Calculations on LaSc2Zr (P4/mmm) with DFT (r2SCAN) yield an electrons per atom (filled shells, Zr 4d) of 3.3 and a band centre from the Fermi level (filled shells, Zr 4d) of -1.05 eV.

Calculations on Ba2SrCo2O6 (R-3m) with r²SCAN+U yield an energy of formation of -2.16 eV/atom.